Within rev-vdW-DF2//r2SCAN+rVV10, bis(ethylcyclopentadienyl)ruthenium adsorbed on a full inhibitor layer of p-toluidine (bound by toluidine → C7H8N* + ½ H2; 4.0 per nm²), less one molecule per cell, on bare Cu(111) (1.48 nm² cell) (remark: not checked against measurements) is found to have a molecular adsorption energy (negative if bound) of -0.72 eV. Within transition-state theory on optB88-vdW//r2SCAN+rVV10 (no better than guessing on published processes), the initial uptake of tricarbonyl(trimethylenemethane)ruthenium with no inhibitor on bare NiAl(110) versus amorphous SiO2 with 4.1 OH per nm² (precursor at 10 Pa) (remark: r2SCAN+rVV10 missed its lab check on sticking probabilities; first steps on ideal surfaces, not a film's selectivity; one patch of a glass that a learned potential made; the limits are for a further step that takes 1 s or no time; the reference surface relaxed to a lower form; the slab has a lower form; this approach missed its lab check on selectivity; uptake on NiAl(110) may be too high) is found to have a lower limit of log10 of the uptake rate on NiAl(110) over that on SiO2 (250 °C) of 3.9, a lower limit of log10 of the uptake rate on NiAl(110) over that on SiO2 (350 °C) of 1.5, a upper limit of log10 of the uptake rate on NiAl(110) over that on SiO2 (250 °C) of 6.1 and a upper limit of log10 of the uptake rate on NiAl(110) over that on SiO2 (350 °C) of 8.7. The reaction Hf(NMe2)4 → C8H23HfN4* + H* (by C-H scission, on the surface's metal atoms; Hf(NMe2)4 = tetrakis(dimethylamido)hafnium) at a full inhibitor layer of aniline (bound by aniline → C6H6N* + ½ H2; 3.5 per nm²), less one molecule per cell, on W(110)-(2×1)-O (0.5 ML, threefold hollow sites) (surface cell area 1.70 nm², p = 10 Pa) was studied in transition-state theory on optB88-vdW//r2SCAN+rVV10 (remark: not checked against measurements; a product has no bond to the surface, and might desorb; with estimated vibrations), where its log10 of the reverse rate constant in s⁻¹ (250 °C) equals 11.3. The reaction MoCl5 → MoCl4* + Cl* at a full inhibitor layer of butanethiol (bound by BuSH + OH* → C4H9S* + H2O; 5.7 per nm²) on OH-terminated wz-CoO(0001), 5.7 bridge-bonded OH per nm², a model for cobalt's native oxide (surface cell area 1.40 nm², p = 10 Pa) was studied in transition-state theory on HSE06-D3(BJ)//r2SCAN+rVV10 (remark: not checked against measurements; a higher saddle may lie on the way; a surface atom is drawn up, over an unknown barrier; from a constrained structure, not a true saddle; its electronic state is in doubt; the inhibitors move aside, over an unknown barrier; the top is only an upper limit; the top may be a constrained point on the way into the layer; with estimated vibrations), where its log10 of the rate constant of the reaction from the adsorbed state in s⁻¹ (400 °C) equals -3.5 and its log10 of the forward rate per site in s⁻¹, ignoring the reverse reaction (400 °C) equals -14.7. Within optB88-vdW//r2SCAN+rVV10, the reaction O-H* + Ru(acac)2(CO)2 → O-Ru(acac)(CO)2* + Hacac (Ru(acac)2(CO)2 = bis(acetylacetonato)dicarbonylruthenium) on O-covered TiN(111) (1 ML O in the sites the next N layer would occupy), 1/3 of the O carrying H (cell footprint 1.62 nm²) (remark: r2SCAN+rVV10 missed its lab check on barriers; from a constrained structure, not a true saddle; its electronic state is in doubt) is found to have an activation barrier (from the adsorbed state) of 0.80 eV and a transition-state energy (relative to the separated reactants) of -0.43 eV. Bis(ethylcyclopentadienyl)ruthenium adsorbed on a full inhibitor layer of 3-hexyne (bound by hexyne + H* → C6H11*; 2.8 per nm²) on Cu2O(100) with 5.6 bridging OH per nm² (a model of copper's native oxide) (1.43 nm² cell) was studied in r2SCAN+rVV10 (remark: not checked against measurements), where its molecular adsorption energy (negative if bound) equals -0.77 eV. Within r2SCAN+rVV10, the reaction Mo(cht)(CO)3 → Mo(cht)(CO)2* + CO (Mo(cht)(CO)3 = tricarbonyl(cycloheptatriene)molybdenum) on hydroxylated m-ZrO2(-111) with 4.5 × 10¹⁴ bridging OH/cm² (cell footprint 1.33 nm²) (remark: this method missed its lab check on barriers; the saddle may be that of another motion) is found to have a transition-state energy (relative to the separated reactants) of 0.83 eV. An inhibitor layer of pyridine (bound by pyridine → C5H4N* + ½ H2) on clean c-TaN(100), distorted (cell footprint 1.54 nm²) was studied in RPBE//r2SCAN+rVV10 (remark: r2SCAN+rVV10 missed its lab check on layers' densities and losses; its electronic state is in doubt; r2SCAN+rVV10's magnetism here may be an artefact), where its saturation coverage (until sites run out or further molecules gain over 1.5 eV less than the first) equals 3.9 molecules per nm². The reaction [C8H18O3P]* + Mo(CO)6 → [C8H18O3P]Mo(CO)5* + CO at a full inhibitor layer of octylphosphonic acid (bound by OctPO3H2 + OH* → PC8H18O3* + H2O; 4.1 per nm²) on amorphous SiO2 with 4.1 OH per nm² (1.45 nm² cell) was studied in rev-vdW-DF2//r2SCAN+rVV10 (remark: not checked against measurements; one patch of a glass that a learned potential made; the slab has a lower form), where its reaction energy (from the separated reactants to the adsorbed products) equals 2.93 eV and its reaction energy (from the separated reactants to the separated products) equals 2.57 eV. Within HSE06-D3(BJ)//r2SCAN+rVV10, Mo(CO)6 adsorbed on hydroxylated wurtzite ZnO(0001) (5.6 bridging OH/nm²) (cell footprint 1.08 nm²) (remark: not checked against measurements; the polar slab has an unscreened field) is found to have a molecular adsorption energy (negative if bound) of -0.62 eV. The reaction O-H* + MoO2(acac)2 → O-MoO2(acac)* + Hacac (MoO2(acac)2 = bis(acetylacetonato)dioxomolybdenum) at a full inhibitor layer of (dimethylamino)trimethylsilane (bound by SiMe3(NMe2) + H* → SiC3H9* + C2H7N; 2.7 per nm²) on OH-terminated amorphous Al2O3 (7.2 OH nm⁻²) (cell footprint 1.11 nm²) was studied in ωB97M-V//r2SCAN+rVV10 (remark: not checked against measurements; one patch of a glass that a learned potential made; the slab has a lower form), where its reaction energy (from the separated reactants to the adsorbed products) equals -0.71 eV and its reaction energy (from the separated reactants to the separated products) equals -0.11 eV. Within r2SCAN+rVV10, HfCl4 adsorbed on a full inhibitor layer of trichloro(propyl)silane (bound by Si(nPr)Cl3 + H* → SiC3H7Cl2* + HCl; 2.5 per nm²), less one molecule per cell, on OH-terminated amorphous HfO2 (6.7 OH nm⁻²) (cell footprint 1.19 nm²) (remark: one patch of a glass that a learned potential made) is found to have a shortest distance from the molecule's Cl to the surface's Hf of 3.02 Å, a shortest distance from the molecule's Hf to the surface's O of 2.20 Å, a height of the precursor's Hf above the undisturbed layer's top heavy atom of -3.7 Å and a net Bader charge of the adsorbed molecule of -0.11 e.